Calculated properties

rhombohedral Y2C3N6 [R-3c], (0001)-plane biaxial strain: +3.6% / DD-r²SCANH / calculated smallest direct gap: 6.393 eV
Mg4ScAg5 [P4/mmm] / PBEsol / volume: 18 Å³/atom
triclinic C8H6N2O2Se4 [P-1] / PET-OMAD-S+D3(BJ) (machine-learned potential) / volume: 12 Å³/atom
tetragonal magnesium zirconate [P4mm] / GW (G0W0 from PBE) / calculated smallest direct gap: 3.812 eV
monoclinic Li2CdSiS2Te2 [C2] / SG4 / mean electron mass: 0.21 m_e
trigonal Sn3S2Se2Te2 [P3m1], P3m1 ordered phase, 33% dissimilar pairs / r²SCAN+D3(BJ) / density of states within about 0.4 eV of the Fermi level: 0.232 states/eV per atom
tetragonal Y4AuHg [P4/mmm] / HSE06 / calculated band gap: 0.0 eV
rhombohedral ScIn3S6 [R32], R32 ordered phase, 50% dissimilar pairs / r2SCAN / energy relative to the R3 order: 2.387 meV/atom
monoclinic CsAlSe3 [Cc] / BEEF-vdW / calculated smallest direct gap: 2.002 eV
orthorhombic Pd2GaPb3 [Fmm2] / PET-OMAD-S (machine-learned potential) / volume: 21 Å³/atom
BaCaTa2O6 [P4/mmm], on the lattice of BaSrTa2O6 / PBEsol / density of states within about 0.2 eV of the Fermi level: 0.243 states/eV per atom
orthorhombic Sc2ZnS [Cmcm] / PET-OMat-S (machine-learned potential) / volume: 19 Å³/atom
Ba6NiAu [P-31c] / HISS / density of states within about 0.4 eV of the Fermi level: 0.760 states/eV per atom
tetragonal Ta7Ni [I4/mmm], external pressure of 4.5 GPa / HSE06 / calculated band gap: 0.0 eV
cubic SnSiC4N8 [P-43m] / TM / volume: 24 Å³/atom
cubic PuGa3 [Pm-3m] / HSE06 / volume: 19 Å³/atom
hexagonal Zr3Mo3Ge2Si [P-62m] / PBEsol / volume: 17 Å³/atom
trigonal ZrVS2Se2 [P-3m1], (0001)-plane biaxial strain: +2% / rev-vdW-DF2 / strain normal to the (0001) plane: -1.066 %
Nb2P [Pnma] / PET-OMat-S (machine-learned potential) / bulk modulus: 194 GPa
monoclinic Fe2Pd6CuAg [Cm] / EAM (force field) / volume: 14 Å³/atom
rhombohedral BaLa2FeO6 [R-3] / MACE-MPA-0 (machine-learned potential) / lowest optical phonon at the zone centre (negative if imaginary): 74.48 cm⁻¹
Ba2FeNbO6 [P4/mmm], P4/mmm order with 33% unlike pairs / PBEsol / volume: 13 Å³/atom
rhombohedral RuCo3Ag [R3m], external pressure of 8 GPa / PBEsol / volume: 12 Å³/atom
ZrTa5B6 [C2/m], -2% biaxial strain in the (001) plane / r2SCAN / volume: 12 Å³/atom